a-Al2O3 with a surface OH coverage of 7.2 per nm², reaction O-[C4H11Si]* + MoO2Cl2 → O-MoOCl2(O[C4H11Si])* at a full inhibitor layer of butylsilane (bound by SiH3(nBu) + H* → SiC4H11* + H2; 2.7 per nm²), 1.11 nm² cell
functional: HSE06-D3(BJ)//r2SCAN+rVV10
remark: not checked against measurements; one patch of a glass that a learned potential made; the slab has a lower form
reaction energy (from the separated reactants to the adsorbed products): -1.21 eV

clean Cu(111) surface, reaction [C2H2N3]* + Ru(tmm)(CO)3 → [C2H2N3]Ru(tmm)(CO)2* + CO (Ru(tmm)(CO)3 = tricarbonyl(trimethylenemethane)ruthenium) at a full inhibitor layer of 1,2,4-triazole (bound by triazole → C2H2N3* + ½ H2; 5.4 per nm²), less one molecule per cell,, 1.48 nm² cell
functional: rev-vdW-DF2//r2SCAN+rVV10
remark: not checked against measurements
reaction energy (from the separated reactants to the adsorbed products): 0.33 eV
reaction energy (from the separated reactants to the separated products): 0.57 eV

bare W(110), reaction [C6H5N]H* + SiH3(NiPr2) → [C6H5N]SiH3* + HNiPr2 (SiH3(NiPr2) = (diisopropylamino)silane) at a full inhibitor layer of aniline (bound by aniline → C6H6N* + ½ H2; 2.7 per nm²), 1.48 nm² cell
functional: r2SCAN+rVV10
remark: not checked against measurements; other bonds change too
reaction energy (from the separated reactants to the adsorbed products): -2.01 eV
reaction energy (from the separated reactants to the separated products): -1.61 eV

clean Ru(0001) surface, reaction HfCl4 → HfCl3* + Cl* at a full inhibitor layer of butyltrihydroxysilane (bound by Si(nBu)(OH)3 → SiC4H11O3* + ½ H2; 5.1 per nm²), less one molecule per cell,, 1.57 nm² cell
functional: optB88-vdW//r2SCAN+rVV10
remark: not checked against measurements; the reference layer relaxed to a lower form
reaction energy (from the separated reactants to the adsorbed products): -1.43 eV

clean Co(0001) surface, reaction [C4H9O3P]H* + MoO2Cl2 → [C4H9O3P]MoOCl2(OH)* at a full inhibitor layer of butylphosphonic acid (bound by BuPO3H2 → PC4H10O3* + ½ H2; 5.4 per nm²), less one molecule per cell,, 1.47 nm² cell
functional: optB88-vdW//r2SCAN+rVV10
remark: not checked against measurements
reaction energy (from the separated reactants to the adsorbed products): -1.15 eV

amorphous MoO3 with 4.1 OH per nm² (a model of molybdenum's native oxide), reaction O-H* + Mo(C6H6)2 → O-Mo(C6H6)(C6H6·H)*, 1.46 nm² cell
functional: HSE06-D3(BJ)//r2SCAN+rVV10
remark: not checked against measurements; a structure isn't fully relaxed; one patch of a glass that a learned potential made
reaction energy (from the separated reactants to the adsorbed products): -2.16 eV

Mo(110), with half a layer of O in threefold hollows (2×1), reaction [C4H9S]* + MoO2Cl2 → Cl* + [C4H9S]MoO2Cl at a full inhibitor layer of butanethiol (bound by BuSH → C4H9S* + ½ H2; 5.0 per nm²), 1.82 nm² cell
functional: rev-vdW-DF2//r2SCAN+rVV10
remark: not checked against measurements
reaction energy (from the separated reactants to the adsorbed products): 0.86 eV

amorphous SiO2 with 4.1 OH per nm², reaction O-H* + MoO2Cl2 → O-MoO2Cl* + HCl at a full inhibitor layer of (dimethylamino)dimethyl(octyl)silane (bound by SiMe2(nOct)(NMe2) + H* → SiC10H23* + C2H7N; 2.8 per nm²), 1.45 nm² cell
functional: r2SCAN+rVV10
remark: not checked against measurements; one patch of a glass that a learned potential made; the slab has a lower form
reaction energy (from the separated reactants to the adsorbed products): 0.89 eV

amorphous Si3N4 functionalized with fluorine at 4.3 atoms/nm² and NH at 4.3 groups/nm², reaction Ru(EtCp)2 → Ru(EtCp)* + EtCp* (opening one of the surface's Si-N bonds; Ru(EtCp)2 = bis(ethylcyclopentadienyl)ruthenium), 1.16 nm² cell
functional: rev-vdW-DF2//r2SCAN+rVV10
remark: not checked against measurements; its edge-sharing tetrahedra may be unusually reactive; one patch of a glass that a learned potential made; the slab has a lower form
reaction energy (from the separated reactants to the adsorbed products): 1.79 eV

amorphous HfO2 with 6.7 OH per nm², carrying the product of O-H* + MoCp2H2 → O-MoH(C5H5)2* + H2, reaction MoH(C5H5)2* + H2 → MoH2(C5H5)2* + H* (with that H on an atom that held the fragment), 1.19 nm² cell
functional: rev-vdW-DF2//r2SCAN+rVV10
remark: not checked against measurements; a product has no bond to the surface, and might desorb; one patch of a glass that a learned potential made; other bonds change too
reaction energy (from the separated reactants to the adsorbed products): -0.93 eV

m-ZrO2(-111) hydroxylated with 4.5 bridging OH nm⁻², reaction MoO2(acac)2 → MoO2(acac)* + acac* (MoO2(acac)2 = bis(acetylacetonato)dioxomolybdenum), 1.33 nm² cell
functional: rev-vdW-DF2//r2SCAN+rVV10
remark: not checked against measurements; other bonds change too
reaction energy (from the separated reactants to the adsorbed products, with the surface annealed): -2.64 eV

clean Rh(111) surface, reaction HfCl4 → HfCl4* (between the inhibitors) at a full inhibitor layer of (dimethylamino)trimethylsilane (bound by SiMe3(NMe2) → SiC5H14N* + ½ H2; 2.0 per nm²), 0.99 nm² cell
functional: r2SCAN+rVV10
remark: not checked against measurements; r2SCAN+rVV10's magnetism here may be an artefact; the inhibitors move aside, over an unknown barrier
reaction energy (from the separated reactants to the adsorbed products): -1.84 eV

model ruthenium native oxide, disordered RuO2 on Ru(0001), OH density 3.8 per nm², reaction Ta(NMe2)5 → C10H29N5Ta* + H* (by C-H scission; Ta(NMe2)5 = pentakis(dimethylamido)tantalum), 1.57 nm² cell
functional: rev-vdW-DF2//r2SCAN+rVV10
remark: not checked against measurements; its electronic state is in doubt; one patch of a glass that a learned potential made; other bonds change too
reaction energy (from the separated reactants to the adsorbed products): -1.06 eV

wurtzite CoO(0001) with 5.7 bridging OH per nm² (a model of native cobalt oxide), reaction Mo(NtBu)2(NMe2)2 → Mo(NtBu)2(NMe2)* + NMe2* (Mo(NtBu)2(NMe2)2 = bis(tert-butylimido)bis(dimethylamido)molybdenum), 1.40 nm² cell
functional: optB88-vdW//r2SCAN+rVV10
remark: not checked against measurements; this method nearly closes the oxide's gap
reaction energy (from the separated reactants to the adsorbed products): -1.73 eV

bare cubic TaN(100), distorted, reaction C2H3O2* + H2 → AcOH + H* at a full inhibitor layer of acetic acid (bound by AcOH → C2H3O2* + ½ H2; 5.2 per nm²), 1.54 nm² cell
functional: optB88-vdW//r2SCAN+rVV10
remark: r2SCAN+rVV10 missed its lab check on layers' densities and losses; the ideal slab's distortion is peculiar to this cell
reaction energy (from the separated reactants to the adsorbed products): 0.96 eV

clean TiN(100), reaction [CH3O]* + Mo(cht)(CO)3 → [CH3O]Mo(cht)(CO)2* + CO (Mo(cht)(CO)3 = tricarbonyl(cycloheptatriene)molybdenum) at a full inhibitor layer of trimethoxy(propyl)silane (bound by Si(nPr)(OMe)3 → SiC5H13O2* + CH3O*; 1.7 per nm²), less one molecule per cell,, 1.78 nm² cell
functional: optB88-vdW//r2SCAN+rVV10
remark: not checked against measurements; a spectator ligand has slipped on or left its metal
reaction energy (from the separated reactants to the adsorbed products): -0.83 eV

H-terminated Si(110) (one H per top-layer Si atom), reaction RuCp2 → Ru(C5H5)* + C5H5* (opening one of the surface's Si-Si bonds; RuCp2 = bis(cyclopentadienyl)ruthenium), 1.25 nm² cell
functional: optB88-vdW//r2SCAN+rVV10
remark: not checked against measurements; the product isn't quite the equation's
reaction energy (from the separated reactants to the adsorbed products): 0.76 eV

hexagonal La2O3(0001) surface with a hydroxyl density of 10.0 OH/nm², reaction MoF6 → MoF5* + F*, 1.20 nm² cell
functional: rev-vdW-DF2//r2SCAN+rVV10
remark: not checked against measurements; other bonds change too; the slab has a lower form; the surface has many forms, and lower ones may exist
reaction energy (from the separated reactants to the adsorbed products): -2.97 eV